Computed values

- Be1 S4 Zn3 (P-43m): DFT-PBEsol average electron effective mass 0.23 mₑ
- Ag1 Au4 Sr1 (F-43m): DFT-PBEsol (remark: without LO-TO splitting) top zone-centre optical mode 208 cm⁻¹
- ordered K₀.₅Li₀.₅F (R-3m): DFT-PBEsol computed E_gap 5.3 eV
- C1 N3 Nb2 Zr2 (P4mm): WC DOS within ~0.2 eV of EF 0.350 states/eV per atom
- N1 Zr2 (Pnnm): DFT-PBEsol ΔEf -1.4 eV/atom
- Ga1 In1 Te1 (P3m1): DFT-HSE06 ΔEf -0.2 eV/atom
- Cd1 Na2 Se2 (P3m1): DFT-r2SCAN computed smallest direct gap 1.080 eV
- SrPdSn3 (Fmm2): HISS computed E_gap 0.0 eV
- S2 Te4 Ti3 (P3m1), at a pressure of 2 GPa: DFT (LDA) DOS within ~0.2 eV of EF 0.447 states/eV per atom
- ordered ZnTe₀.₇₅Se₀.₂₅ (P-43m): DFT (LDA) maximum zone-centre vibrational frequency of the computational cell 200.8 cm⁻¹, ZnTe–ZnSe mixing energy (F-43m endmembers as reference) 17.37 meV/atom
- MgCu5 (P6/mmm): DFT-HSE06 DOS within ~0.2 eV of EF 0.262 states/eV per atom, GH 37.97 GPa, Hill-averaged Young's modulus 100.7 GPa, second-order elastic constant C11 143.4 GPa, second-order elastic constant C12 75.13 GPa, second-order elastic constant C13 59.99 GPa
- Ag1 Al5 (Pmmm): DFT-PBEsol V/N 16 Å^3/atom